DFT results

When the VPt(101) surface (P4/mmm, no. 123) (t_film = 19.8 Å) is calculated with DFT (LDA) (remark: doubtful: it includes the strain energy of another functional's geometry), the E_surf is 2.64 J m⁻².

When the Mg5PdCu4(110) surface (P4/mmm, no. 123) (t_film = 4.4 Å) is calculated with DFT-HSE06 (remark: doubtful: it includes the strain energy of another functional's geometry), the E_surf is 0.98 J m⁻².

When the (100) surface of Cu2InAlTe4 (I-4) (15.2 Å film) is calculated with PBEsol+D3(BJ) (remark: doubtful: it includes the strain energy of another functional's geometry), the E_surf is 0.88 J m⁻².

We ran HSEsol on the Ti3Ni3GeSi2(10-10) surface (P-62m, no. 189) (t_film = 21.0 Å) (remark: doubtful: it includes the strain energy of another functional's geometry) and found that its E_surf is 3.02 J m⁻².